Computed values

* ZrZnAl2 in Cmmm: rev-vdW-DF2 DOS within ~0.4 eV of EF 0.269 states/eV per atom
* trigonal Ti₂CN in P3m1, #156: r2SCAN meta-GGA DOS within ~0.4 eV of EF 0.299 states/eV per atom
* TiAl in Cmcm: HSEsol DOS within ~0.4 eV of EF 0.535 states/eV per atom, largest normal-mode wavenumber at the simulation cell's Brillouin-zone center 449.2 cm^-1
* cubic CuGeSb in P2₁3, #198: WC DOS within ~0.4 eV of EF 0.484 states/eV per atom
* tetragonal Ta₂TiC₃ in P4/nmm, #129: r2SCAN+SOC DOS within ~0.4 eV of EF 0.278 states/eV per atom
* monoclinic Sc₃HfZr₂Ni₆ in C2/m, #12, (001) biaxial strain, ε = +1%: DFT (PBEsol) DOS within ~0.4 eV of EF 0.887 states/eV per atom, strain-induced change in total energy 1.642 meV/atom, average in-plane stress (tensile positive) 1.638 GPa
* tetragonal PtPd₃Mn₄ in I4/mmm, #139: DFT-LDA DOS within ~0.4 eV of EF 0.532 states/eV per atom, largest local magnetic moment (spin contribution) 3.624 μB
* monoclinic ordered V₅In₀.₅Ga₀.₅ in C2/m, #12: SG4 DOS within ~0.4 eV of EF 0.996 states/eV per atom
* orthorhombic NbW₂MoSi₈ in Cmmm, #65: HSE06 hybrid DFT DOS within ~0.4 eV of EF 0.175 states/eV per atom
* monoclinic Co₄AgRuAl₄ in P2/m, #10: DFT-LDA DOS within ~0.4 eV of EF 0.951 states/eV per atom, DOS spin polarization near EF -37.05 %, largest local magnetic moment (spin contribution) 1.176 μB
* orthorhombic Cs₂HgBr in Cmcm, #63: HSE06 hybrid DFT DOS within ~0.4 eV of EF 0.399 states/eV per atom
* tetragonal Y₂HfP₃ in I4/mmm, #139: optB86b-vdW DOS within ~0.4 eV of EF 0.263 states/eV per atom
* monoclinic MnFeCo₂Ni₆ in Pm, #6: AM05 DOS within ~0.4 eV of EF 1.347 states/eV per atom, DOS spin polarization near EF -39.91 %, largest local magnetic moment (spin contribution) 2.411 μB
* monoclinic CdHgBi₂As₂ in Pm, #6: DFT (PBEsol) DOS within ~0.4 eV of EF 0.388 states/eV per atom, largest normal-mode wavenumber at the simulation cell's Brillouin-zone center 156.7 cm^-1, mixing enthalpy with respect to P3m1 HgBiAs and P3m1 CdBiAs 1.304 meV/atom
* trigonal Au₃PO₄ in P3̄m1, #164: rVV10 DOS within ~0.4 eV of EF 0.538 states/eV per atom
* tetragonal PbGe₅ in P4̄m2, #115: DFT (PBEsol) DOS within ~0.4 eV of EF 0.146 states/eV per atom
* monoclinic MoSe₃ in P2₁/c, #14: DFT (PBEsol) DOS within ~0.4 eV of EF 0.440 states/eV per atom
* θ-Al₂Cu: LDA (VWN) DOS within ~0.4 eV of EF 0.341 states/eV per atom
* MnPdNi2 in C2/m: HSE06 hybrid DFT (remark: doubtful: it relaxed to a cell whose proportions differ from the given one's by over 8%) DOS within ~0.4 eV of EF 0.307 states/eV per atom, DOS spin polarization near EF -25.36 %, largest local magnetic moment (spin contribution) 4.260 μB
* Cr2FeCoAl8 in I4/mmm: AM05 (remark: not the ground state) DOS within ~0.4 eV of EF 0.523 states/eV per atom, DOS spin polarization near EF -5.68 %, largest local magnetic moment (spin contribution) 1.795 μB
* monoclinic MgSn₂As₂ in C2/m, #12: r2SCAN meta-GGA DOS within ~0.4 eV of EF 0.247 states/eV per atom
* monoclinic AuGeSeS₂ in C2/m, #12: optB88-vdW DOS within ~0.4 eV of EF 0.479 states/eV per atom
* Fe4Al3GaGe4 in I4mm: AM05 DOS within ~0.4 eV of EF 0.654 states/eV per atom
* Ca2IrPdZn in Cm: DFT (PBEsol) DOS within ~0.4 eV of EF 0.382 states/eV per atom
* monoclinic GaBNSb in Cm, #8: BEEF-vdW DOS within ~0.4 eV of EF 0.156 states/eV per atom
* tetragonal Ru₅RhAl₆ in P4/mmm, #123: r2SCAN meta-GGA DOS within ~0.4 eV of EF 0.630 states/eV per atom
* Fe6Co3SiGe2 in C2/m: DFT (PBEsol) (remark: doubtful: it relaxed to a cell whose proportions differ from the given one's by over 8%) DOS within ~0.4 eV of EF 0.973 states/eV per atom, DOS spin polarization near EF -45.66 %, largest normal-mode wavenumber at the simulation cell's Brillouin-zone center 342.2 cm^-1, largest local magnetic moment (spin contribution) 2.218 μB, mixing enthalpy with respect to P4/mmm Fe₂CoGe and P4/mmm Fe₂CoSi 2.192 meV/atom
* cubic Ti₆PdPt in Pm3̄, #200: SCAN DOS within ~0.4 eV of EF 1.208 states/eV per atom
* tetragonal Y₆Pb₃O₂ in I4/mmm, #139: DFT-LDA DOS within ~0.4 eV of EF 0.513 states/eV per atom, polycrystalline shear modulus in the Voigt-Reuss-Hill approximation 43.49 GPa, VRH-averaged elastic modulus E 111.0 GPa, elastic stiffness c11 140.8 GPa, elastic stiffness c12 66.72 GPa, elastic stiffness c13 44.06 GPa
* orthorhombic Mg₃Pd₃Zn₂ in Immm, #71: r2SCAN meta-GGA DOS within ~0.4 eV of EF 0.249 states/eV per atom
* orthorhombic W₂TiMoSe₈ in Pmm2, #25, under +1.5% shear between [010] and [100]: r2SCAN+rVV10 DOS within ~0.4 eV of EF 0.293 states/eV per atom, strain-induced change in total energy 0.192 meV/atom, shearing stress 0.195 GPa
* orthorhombic La₃P₂Te in Immm, #71: DFT-LDA DOS within ~0.4 eV of EF 0.310 states/eV per atom